Formula; Symmetry; Case; Functional; Remark; Result
HfCoAl; P31m; -; AM05; -; mean density of states in a window of roughly ±0.4 eV centred on E_F 0.701 states/eV per atom
Mg₂CdY₃Au₂Ag; Amm2, orthorhombic; -; HSEsol+SOC; -; "mean density of states in a window of roughly ±0.4 eV centred on E_F 0.569 states/eV per atom; ΔE_mix vs. P6̄2m Mg₃Y₃Au₂Ag and P6̄2m Cd₃Y₃Au₂Ag -8.526 meV atom⁻¹"
Zr₆FeBi₂; P31m, trigonal; -; r2SCAN; -; mean density of states in a window of roughly ±0.4 eV centred on E_F 0.916 states/eV per atom
Ca₂Pt₂In; C2/c, monoclinic; -; HSE06; -; mean density of states in a window of roughly ±0.4 eV centred on E_F 0.297 states/eV per atom
Ca3Mg3Pd5AuGa6; C2/m; close pair; HSE06; -; mean density of states in a window of roughly ±0.4 eV centred on E_F 0.337 states/eV per atom
NbIrCo₂; P4/mmm, tetragonal; -; HSE06; -; mean density of states in a window of roughly ±0.4 eV centred on E_F 0.347 states/eV per atom
Hf₂Ta₃Nb₂C₇; I4mm, tetragonal; B_C (site 6 of 7), 7.14% B substitution; r2SCAN; -; mean density of states in a window of roughly ±0.4 eV centred on E_F 0.281 states/eV per atom
Pb₂CdSnTe₄; P4mm, tetragonal; Sn_Pb⁰ (site 2 of 2), supercell size: 32 atoms; HSE06; -; mean density of states in a window of roughly ±0.4 eV centred on E_F 0.066 states/eV per atom
Pd2SeS3; P21; Bi substituting for Se, 1 in 4; LDA; -; mean density of states in a window of roughly ±0.4 eV centred on E_F 0.272 states/eV per atom
Th₇Te₁₂; P6̄, hexagonal; V_Te⁰ (site 1 of 4), supercell size: 38 atoms; HSE06; -; mean density of states in a window of roughly ±0.4 eV centred on E_F 0.265 states/eV per atom
Zr₂V₃Ir; P6₃/mmc, hexagonal; v_Zr⁰, supercell size: 36 atoms; HSE06; -; mean density of states in a window of roughly ±0.4 eV centred on E_F 0.764 states/eV per atom
La₂MnIr₄As₃; P4̄m2, tetragonal; Ge_As (4-fold site), on 1 of 9 sublattice sites; vdW-DF-C09; not the ground state; "mean density of states in a window of roughly ±0.4 eV centred on E_F 0.625 states/eV per atom; spin polarization around the Fermi energy -3.68 %; net μ_spin per cell 10.49 μ_B; largest single-site spin moment (m_max) 3.415 μ_B"
Cu₃AgBi₂O₈; P1̄, triclinic; -; PBEsol; -; "mean density of states in a window of roughly ±0.4 eV centred on E_F 0.461 states/eV per atom; spin polarization around the Fermi energy 5.43 %; largest single-site spin moment (m_max) 0.145 μ_B; ΔE_mix vs. I41/a Cu₂BiO₄ and I41/a Ag₂BiO₄ 4.998 meV atom⁻¹"
Mn2Sb2O7; Fd-3m; F substituting for O (4-fold site), 1 in 28; PBEsol; "not the ground state; doubtful: the moment doesn't fit the electron count, so bands are partly filled on this k-mesh"; "mean density of states in a window of roughly ±0.4 eV centred on E_F 0.045 states/eV per atom; spin polarization around the Fermi energy -3.75 %; net μ_spin per cell 39.99 μ_B; largest single-site spin moment (m_max) 4.353 μ_B"
Co3GaAl3; R-3m; Zn substituting for Ga, 1 in 4; HSE06; -; "mean density of states in a window of roughly ±0.4 eV centred on E_F 0.270 states/eV per atom; spin polarization around the Fermi energy 21.75 %; net μ_spin per cell 4.978 μ_B; largest single-site spin moment (m_max) 0.641 μ_B"
Ba₆NiCu; P3̄1c, trigonal; Co_Ni, on 1 of 4 sublattice sites; PBEsol; -; mean density of states in a window of roughly ±0.4 eV centred on E_F 0.957 states/eV per atom
Y₂Ni₄Ge₃Si; P4̄m2, tetragonal; V_Ni⁰ (site 1 of 3), supercell size: 30 atoms; HSE06; -; mean density of states in a window of roughly ±0.4 eV centred on E_F 0.385 states/eV per atom
Ti4MoCo3; P4/mmm; Sc substituting for Ti (next to 4 Co, 4 Mo and 6 Ti), 1 in 16; r2SCAN+rVV10; -; mean density of states in a window of roughly ±0.4 eV centred on E_F 0.945 states/eV per atom
Ta₃Mo₂Cr₃N₄; P4mm, tetragonal; -; MS-B86bl; doubtful; "mean density of states in a window of roughly ±0.4 eV centred on E_F 0.313 states/eV per atom; spin polarization around the Fermi energy 3.25 %; largest single-site spin moment (m_max) 2.317 μ_B"
HfRhPdSn; F4̄3m, cubic; V_Pd⁰, supercell size: 32 atoms; HSE06; -; mean density of states in a window of roughly ±0.4 eV centred on E_F 0.458 states/eV per atom
Ta₄AlSi; P4/mcc, tetragonal; V_Ta⁰, supercell size: 24 atoms; WC; -; mean density of states in a window of roughly ±0.4 eV centred on E_F 0.588 states/eV per atom
Ti₁₂In₃Sn; Pmmm, orthorhombic; Zn_In (site 1 of 2), on 1 of 6 sublattice sites; PBEsol; -; mean density of states in a window of roughly ±0.4 eV centred on E_F 1.376 states/eV per atom
La₂NiAl₄Ge₂; I4/mmm, tetragonal; Ca_La, on 1 of 8 sublattice sites; r2SCAN+rVV10; -; mean density of states in a window of roughly ±0.4 eV centred on E_F 0.411 states/eV per atom
Ti2Rh3Cu; P-3m1; neutral Cu vacancy, 36-atom cell; r2SCAN; -; mean density of states in a window of roughly ±0.4 eV centred on E_F 0.391 states/eV per atom